Simulation summary

We ran PBE+D3 on rhombohedral PbSiAs2 (R3m, no. 160) and found that its density of states within about 0.2 eV of the Fermi energy is 0.151 states/eV per atom and its average vF is 3.812 10⁵ m/s.
When rhombohedral InB2P3 (R3, no. 146) (+1% (11-20) biaxial strain) is calculated with MACE-MPA-0+D3(BJ) (machine-learned potential), the E(ε) − E(0) is 1.628 meV per atom and the average in-plane stress (tensile positive) is 1.667 GPa.
When BaAl2SnO6 (Imm2) is calculated with SevenNet-0 (machine-learned potential), the frequency of the lowest Γ-point optical mode (negative values denote imaginary frequencies) is -109.1 1/cm.
We ran SevenNet-l3i5+D3(BJ) (machine-learned potential) on KNaO8I2 (R-3m) (remark: doubtful: the cell is unstable against strain in DFT) and found that its stiffness matrix element C11 is 30.12 GPa, its stiffness matrix element C12 is 6.79 GPa, its stiffness matrix element C13 is 8.10 GPa, its stiffness matrix element C33 is 50.53 GPa and its stiffness matrix element C44 is -6.23 GPa.
When trigonal CuZn2O3 (P3m1, no. 156) is calculated with MACE-MPA-0 (machine-learned potential), the frequency of the lowest Γ-point optical mode (negative values denote imaginary frequencies) is 59.70 1/cm.
In experiments on SnO2 (P42/mnm), the formation enthalpy is -138.7 kcal/mol (298 K, CO/CO2 equilibrium). We ran DFT (PBE) on trigonal tin(IV) oxide (P3121, no. 152) and found that its E_form is -1.33 eV per atom.
We ran DFT (PBEsol) on tetragonal NaAlSi (P4/nmm, no. 129) (uniaxial strain ∥ [001]: +1.5%) (remark: without LO-TO splitting) and found that its top zone-centre optical mode is 399 1/cm.
When orthorhombic ordered In0.4Ga0.6P0.4As0.6 (Imm2, no. 44) (external pressure of 4 GPa) is calculated with DFT-LDA, the atomic volume is 22.1 Å3/atom.
We ran DFT (PBE) on a two-dimensional crystal of gallium monoarsenide (remark: doubtful) and found that its density of states within about 0.2 eV of the Fermi energy is 0.107 states/eV per atom.
When WP (P-6m2) (+1.5% biaxial strain in the (0001) plane) is calculated with DFT (PBE) (remark: without LO-TO splitting), the top zone-centre optical mode is 390 1/cm.
We ran PBE+U on monoclinic Na2Fe3TaO8 (C2/m, no. 12) and found that its a-axis lattice constant is 10.84 Å, its lattice parameter b is 6.235 Å, its c lattice constant is 6.267 Å and its lattice angle β of the conventional cell is 125.2 °.
We ran PET-OMAD-S (machine-learned potential) on rhombohedral Ti4CN3 (R-3m, no. 166) (-3% (0001) biaxial strain) and found that its atomic volume is 9.1 Å3/atom.
As measured, Ba0.5Sr0.5TiO3 (alloy, Pm-3m) has an optical gap of 3.96 eV (film). When cubic ordered Ba0.5Sr0.5TiO3 (Fm-3m, no. 225) is calculated with DFT (PBE), the calculated E_gap is 1.80 eV.
We ran LDA+U on cubic DyPtBi (F-43m, no. 216) and found that its atomic volume is 24.1 Å3/atom.
We ran HSE06+D3(BJ) on trigonal CdPbSeTe (P3m1, no. 156) and found that its calculated E_gap is 1.23 eV.
When tetragonal SrSbP (P4/nmm, no. 129) (+0.8% (001) biaxial strain) is calculated with DFT (PBEsol) (remark: doubtful: the k-mesh, or the interpolation on it, may be too coarse), the density of states within about 0.2 eV of the Fermi energy is 0.097 states/eV per atom.